r2SCAN meta-GGA predicts that Pt₃Si₂ (Cmcm, No. 63) has a plasma energy ħω_p of 5.57 eV, a root-mean-square Fermi velocity of 7.83 ×10⁵ m/s, a ρλ of 13.0 ×10⁻¹⁶ Ω m², a smallest intraband plasma frequency of 4.34 eV, a maximum plasma energy ħω_p of 7.19 eV and a ρ0λ along the best axis of 8.31 ×10⁻¹⁶ Ω m². r2SCAN meta-GGA predicts that Y2MnPdC (P4/mmm) (remark: metallic, and in good metals electrons carry most of the heat) has a K/μ of 1.73, a compressional wave velocity of 5.33 km s⁻¹, a shear wave velocity of 3.05 km s⁻¹, a mean sound velocity vm of 3.38 km s⁻¹, a T_Debye of 379 K and a theoretical minimum κL of 0.90 W/(m K). r2SCAN shifted to the HSE06 gap gives PbTbCuSe₃ (Pnma, No. 62) (remark: 4f levels left out) a calculated absorption onset relative to the band gap of 0.09 eV, a direct absorption onset at α = 10 μm⁻¹ of 2.70 eV, a coefficient of direct absorption for 589 nm light of 0.00 per μm and an ideal solar cell efficiency η (thickness L = 0.5 μm, direct absorption) of 17.4 %. r2SCAN meta-GGA gives Zr₆FeZn (I4/mmm, No. 139) a formation enthalpy of -0.05 eV/atom. r2SCAN meta-GGA gives Nb₃V₈Mo (P3m1, No. 156) a plasma energy ħω_p of 2.93 eV, a root-mean-square Fermi velocity of 2.81 ×10⁵ m/s, a ρλ of 17.2 ×10⁻¹⁶ Ω m², a smallest intraband plasma frequency of 2.13 eV, a maximum plasma energy ħω_p of 3.26 eV and a ρ0λ along the best axis of 14.3 ×10⁻¹⁶ Ω m². r2SCAN meta-GGA gives YSc₅Ga₆ (Immm, No. 71) an occupation n_4p per Ga atom of 2.3 and a Ga 4p-band center vs. EF (occupied states) of -2.70 eV. r2SCAN meta-GGA predicts that MnFe14Ga (Cmmm) has an occupation n_3d per Mn atom of 5.8, a Mn 3d-band center vs. EF (occupied states) of -1.83 eV, an occupation n_3d per Fe atom of 6.8, a Fe 3d-band center vs. EF (occupied states) of -2.33 eV, an occupation n_4s per Ga atom of 1.3 and a Ga 4s-band center vs. EF (occupied states) of -7.60 eV. r2SCAN meta-GGA gives ScMgRh₂ (P4/mmm, No. 123) a reflectance at 450 nm of 41 %, a reflectance at 550 nm of 52 %, a reflectance at 633 nm of 58 % and a reflectance at 650 nm of 60 %.